Simulation summary

At the rev-vdW-DF2 level, ordered SnSe<sub>0.5</sub>Te<sub>0.5</sub> [P4mm] shows a ΔH<sub>f</sub> of 0.08 eV atom⁻¹.
According to DFT-PBE, Ti<sub>2</sub>MoIrSi<sub>4</sub> [Pm] (remark: doubtful: the average over energy may be far from the value at the Fermi level itself, and can even change the other way) has an average DOS within approximately ±0.2 eV of the Fermi level of 0.546 states/eV per atom.